crystal & space group & theory & result \\
\hline
YMnTeO$_{6}$ & #15 & r2SCAN+U & electron m* (∥ b) 7.5 mₑ; conduction-band effective mass at 18° from [101] 25 mₑ \\
Hf$_{2}$V$_{3}$Ru & #166 & r2SCAN & N(E$_{F}$) including spin-orbit coupling 0.72 per eV per atom; SOC-corrected cohesive energy 5.68 eV per atom \\
Cd(SO$_{2}$)$_{2}$(AsF$_{6}$)$_{2}$ & #43 & r2SCAN & average QTAIM charge of Cd 1.61 e; average QTAIM charge of As 3.27 e; average QTAIM charge of S 2.56 e; average QTAIM charge of O -1.25 e; average QTAIM charge of F -0.69 e \\
GeOF$_{2}$ & #12 & r2SCAN+rVV10 shifted to the HSE06 gap & refractive index n$_{c}$ at 589 nm 1.52; refractive index n at 589 nm for polarisation normal to (100) 1.54; refractive index n along [010] at λ = 589 nm 1.59 \\
BiNiPaO$_{6}$ & #149 & HSE06 & max abs(m) in Ni atomic spheres 1.72 μB \\
Ca$_{2}$Pt$_{4}$ZnSb$_{3}$ & #115 & r2SCAN & Ca-3d N(E$_{F}$) per eV per Ca atom 0.37; Pt-5d N(E$_{F}$) per eV per Pt atom 0.30; Zn-3d N(E$_{F}$) per eV per Zn atom 0.007; Sb-5s N(E$_{F}$) per eV per Sb atom 0.045; Sb-5p N(E$_{F}$) per eV per Sb atom 0.41 \\
Cu$_{6}$Zn$_{6}$Sn & #71 & r2SCAN & real dielectric function ε$_{1}$(633 nm) -27; optical dielectric constant (imaginary part, 633 nm) 22 \\
CeMn4Al8 & I4/mmm & r2SCAN & distance between nearest manganese atoms 2.55 Å; shortest Mn–Al bond length 2.59 Å; shortest Ce–Al bond length 3.09 Å \\
TiSnSe$_{2}$ & #166 & r2SCAN & titanium electric field gradient (V$_{zz}$) -3.19 ×10²¹ V/m²; EFG asymmetry (Ti) 0.00; Ti NQCC (absolute value) 19.1 MHz; highest ν$_{NQR}$(Ti) 4.08 MHz; tin electric field gradient (V$_{zz}$) 14.7 ×10²¹ V/m²; EFG asymmetry (Sn) 0.00 \\
KAuP$_{2}$ & #15 & r2SCAN shifted to the HSE06 gap & refractive index n along [010] at λ = 589 nm 2.64; principal refractive index at 589 nm (axis inclined 24° to c) 3.07; n(589 nm) at 58° from the a axis 3.64 \\
TaNiGe & #129 & r2SCAN & tantalum electric field gradient (V$_{zz}$) -10.7 ×10²¹ V/m²; EFG asymmetry (Ta) 0.00; Ta NQCC (absolute value) 823 MHz; highest ν$_{NQR}$(Ta) 176 MHz; nickel electric field gradient (V$_{zz}$) 0.56 ×10²¹ V/m²; EFG asymmetry (Ni) 0.00 \\
Sr$_{3}$Fe$_{2}$MoO$_{9}$ & #12 & r2SCAN+U & energy above the ground-state hull 1 meV/atom; density 5.56 g/cm3 \\
Sc$_{2}$PdGa$_{2}$ & #127 & r2SCAN & C11 153 GPa; C12 106 GPa; C13 68.1 GPa; C33 146 GPa; C44 73.0 GPa; C66 72.4 GPa \\
Mn3Cr4CmO12 & Im-3 & r2SCAN+U & total moment μ$_{tot}$ 17 μB per formula unit; magnetic polarization J 0.98 T \\
lizardite Mg$_{3}$Si$_{2}$O$_{5}$(OH)$_{4}$ & #185 & r2SCAN+rVV10 shifted to the HSE06 gap & energy at which direct absorption first reaches 1 per micrometre 6.32 eV; calculated optical absorption onset relative to E$_{g}$ 0.04 eV; energy at which direct absorption first reaches 10 per micrometre 8.76 eV; 589 nm absorption coefficient due to k-conserving transitions 0.00 per μm; ideal solar cell efficiency for a 0.5 μm thick absorber with direct absorption only 0.0 % \\
arsenic dioxide (AsO$_{2}$) & #11 & r2SCAN+rVV10 shifted to the HSE06 gap & principal refractive index at 589 nm (axis inclined 41° to c) 1.85; n(589 nm) at 43° from the a axis 1.92; refractive index n along [010] at λ = 589 nm 2.14 \\
Hg2SnF6 & P-1 & r2SCAN+rVV10 & energy above the ground-state hull 0.0 meV/atom; cohesive energy E$_{c}$ 3.30 eV per atom; density 7.33 g/cm3; heat of formation with spin-orbit effects included -2.141 eV per atom \\
C$_{10}$H$_{11}$MnO$_{3}$ & #11 & r2SCAN+rVV10 & C44 4.3 GPa; C55 8.4 GPa; C66 8.8 GPa; C15 2.8 GPa; C25 -0.6 GPa; C35 1.6 GPa \\
CaBi$_{2}$F$_{11}$ & #72 & r2SCAN & Ca-3d N(E$_{F}$) per eV per Ca atom 0.046; Bi-6s N(E$_{F}$) per eV per Bi atom 0.52; Bi-6p N(E$_{F}$) per eV per Bi atom 0.043; F-2p N(E$_{F}$) per eV per F atom 0.16 \\
CoMn$_{4}$O$_{8}$ & #12 & r2SCAN+U & B/G 1.83; compressional wave velocity 6.42 km/s; speed of sound (transverse waves) 3.61 km/s; mean acoustic wave velocity 4.01 km/s; characteristic Debye temperature Θ 533 K; minimum phonon thermal conductivity 1.5 W/mK \\
C$_{8}$H$_{10}$F$_{3}$N$_{3}$O$_{3}$ & #2 & r2SCAN+rVV10 & C24 2.7 GPa; C25 -0.2 GPa; C26 6.2 GPa; C34 4.2 GPa; C35 -3.2 GPa; C36 0.3 GPa \\
BaCu$_{2}$AlS$_{4}$ & #23 & HSE06 & calculated direct band gap 0.89 eV \\
TiTaMnCo & #99 & r2SCAN & reflectivity at 450 nm 58 %; reflectivity at 550 nm 54 %; reflectivity at 633 nm 54 %; reflectivity at 650 nm 54 % \\
BaHg$_{2}$F$_{8}$ & #97 & r2SCAN & electron DOS mass m$_{de}$ 37 mₑ; conduction band effective density of states N$_{c}$ at 300 K 5.7e+21 cm⁻³; energy of the next same-spin conduction band above the lowest conduction band 0.00 eV; m$_{h}$* (DOS) 25 mₑ; effective density of states in the valence band at 300 K 3.1e+21 cm⁻³; separation of the two highest valence bands in the VBM spin channel 0.00 eV \\